Calculated properties

1. triclinic Be8Na5O11Rb [#2]: DFT (r2SCAN) elastic constant C45 1.8 GPa, elastic constant C46 -11.4 GPa, elastic constant C56 3.5 GPa
2. monoclinic Ga7Zr3 [#12]: DFT (r2SCAN) elastic constant C46 -0.5 GPa
3. orthorhombic GaInS5Sr2 [#36]: DFT (r2SCAN) elastic constant C44 25.3 GPa, elastic constant C55 36.0 GPa, elastic constant C66 31.5 GPa
4. tetragonal AgAl4Sc5 [#123]: DFT (r2SCAN) elastic constant C11 106 GPa, elastic constant C12 66.5 GPa, elastic constant C13 77.3 GPa, elastic constant C33 96.7 GPa, elastic constant C44 84.2 GPa, elastic constant C66 82.9 GPa
5. monoclinic K2Te3Zr [#14]: r2SCAN+rVV10 elastic constant C44 5.9 GPa, elastic constant C55 10.1 GPa, elastic constant C66 11.7 GPa, elastic constant C15 5.6 GPa, elastic constant C25 1.5 GPa, elastic constant C35 0.1 GPa
6. monoclinic GaP2S3Y6 [#12]: DFT (r2SCAN) elastic constant C46 -11.5 GPa
7. orthorhombic AgInTi [#63]: DFT (r2SCAN) elastic constant C44 40.0 GPa, elastic constant C55 41.7 GPa, elastic constant C66 23.6 GPa
8. trigonal CaCu2P2Sr [#164]: DFT (r2SCAN) elastic constant C11 182 GPa, elastic constant C12 39.9 GPa, elastic constant C13 38.3 GPa, elastic constant C33 110 GPa, elastic constant C44 45.7 GPa, elastic constant C14 4.4 GPa